Computed values

intermetallic YZrCu₂ in Fm-3m by PBEsol → formation energy -0.09 eV per atom
ordered NiSe₀.₂₅Te₀.₇₅ in R3m by LDA (remark: doubtful: it includes the strain energy of another functional's geometry) → formation energy -0.09 eV per atom
intermetallic HfPd₂Cu in P4/mmm by HSE06 (remark: doubtful: it includes the strain energy of another functional's geometry) → formation energy -0.58 eV per atom
Be₄CdS₅ (beryllium cadmium sulfide) in I-4m2 by LDA → formation energy -1.05 eV per atom
RbLiCdTe₂ (rubidium lithium cadmium telluride) in I-4m2 by rSCAN (remark: doubtful: it includes the strain energy of another functional's geometry) → formation energy -1.02 eV per atom
Au₂HPS₄ in P1 by LDA (remark: doubtful: it includes the strain energy of another functional's geometry) → formation energy -0.14 eV per atom
HfPtPd2 in P4/mmm by r2SCAN → formation energy -0.99 eV per atom
intermetallic Mg₂ZrCu in I4/mmm by r²SCAN-L → formation energy -0.09 eV per atom
silver antimony disulfide in Pnma by r²SCAN+D3(BJ) → formation energy -0.30 eV per atom [experiment: AgSbS2 (phase not stated): formation enthalpy = -103 kJ/mol (298 K, EMF)]
NbZnLaSrO₆ in P1 by HSE06 (remark: doubtful) → formation energy -2.85 eV per atom
ordered HfSb₀.₂₅As₀.₇₅Bi in I4mm by PBEsol → formation energy -0.21 eV per atom
intermetallic BaAuZn₂Sn in I4mm by r2SCAN → formation energy -0.50 eV per atom